First-principles data

| crystal | system | theory | remark | O 1s binding energy relative to the average for oxygen in the defect-free film [eV] |
|---|---|---|---|---|
| a-InGaZnO4 (cooling rate 270 K/ps) | O atom (neighbours Ga at 1.78 Å (which has 4 O), Zn at 1.94 Å (4 O), Zn at 2.00 Å (3 O); 2.73 Å from the defect) at an O vacancy holding one H (charge +1; as H on metal; the missing O was bonded to 1 In, 1 Ga and 2 Zn; nearest metals Zn at 1.6 Å, In at 2.2 Å, Zn at 2.6 Å, Ga at 3.1 Å and In at 3.4 Å) | r²SCAN ΔSCF | not checked against measurements; a learned potential made the glass; includes a lasting rearrangement of the glass; without the cell's charged background, about 0.2 eV higher per unit of positive charge | -0.17 |